* ceria (CeO2), La dopant on a Ce site, 25% La doping: DFT (PBEsol) length of lattice vector a 5.461 Å, average nearest-neighbor distance at the 8-coordinate dopant site 2.428 Å, relative change in volume per atom 3.577 %
* anti-NiAs-type rhodium monoboride: DFT (PBEsol) length of lattice vector a 3.366 Å, c-axis length 4.094 Å [measured: a = 3.309, c = 4.224 Å (hexagonal)]
* rhombohedral Ge1 Si7 in R3, C dopant on a Ge site, 1 of 4 replaced: DFT (PBEsol) length of lattice vector a 9.220 Å, c-axis length 5.694 Å, average nearest-neighbor distance at the 4-coordinate dopant site 1.956 Å, relative change in volume per atom -4.471 %
* rhombohedral Al2 C1 S1 in R3m, P dopant on a C site, 1 of 16 replaced: DFT (PBE) length of lattice vector a 3.478 Å, c-axis length 18.25 Å, average nearest-neighbor distance at the 4-coordinate dopant site 2.338 Å, relative change in volume per atom 1.298 %